Formula & Space group & Functional & Result \\
\hline
NaRhCl4 & C2/c & r2SCAN+rVV10 & hole mass (at 2° from a) 2.9 m_e; hole mass (at 2° from the normal to the ab plane) 9.6 m_e; hole mass (along b) 14 m_e \\
C8H7ClN2 & C2/c & r2SCAN+rVV10 & hole mass (along b) 1.9 m_e; hole mass (at 3° from a) 15 m_e; hole mass (at 3° from the normal to the ab plane) 36 m_e \\
Rb2OsCl4F2 & I4/mmm & r2SCAN+rVV10 & hole mass (in the ab plane) 1.5 m_e \\
C13H16F3NO & P-1 & r2SCAN+rVV10 & hole mass (at 5° from a) 12 m_e; hole mass (at 8° from b) 34 m_e \\
Sr2GeBr6 & P21/c & r2SCAN+rVV10 & hole mass (at 5° from [10−1]) 1.8 m_e; hole mass (at 25° from the normal to the bc plane) 4.2 m_e; hole mass (along b) 5.0 m_e \\
C7H6AgF3N4O3S & P21 & r2SCAN+rVV10 & hole mass (along c) 1.6 m_e; hole mass (along b) 11 m_e \\
Rb6ZnCl8 & R-3 & r2SCAN+rVV10 & hole mass (in the ab plane) 16 m_e \\
Fr2AgF8 & I4/mmm & r2SCAN & hole mass (along c) 4.8 m_e \\